amorphous InGaZnO4 of low density (4.75 g/cm³), Zn atom (bonded to 4 O at 1.97 to 2.02 Å), defect-free, quenched sample 3
functional: r2SCAN
remark: such values missed their lab check; a learned potential made the glass
⁶⁷Zn C_Q: 11.0 MHz
ηQ: 0.21